Computed values

When ordered AgCl0.8Br0.2 (space group No. 139) is calculated with PBE+D3(BJ), the m_h* (harmonic average over directions) is 0.503 m_e. When a 2D slab of SnBiSbSe4 is calculated with DFT-PBE, the calculated energy gap is 0.54 eV.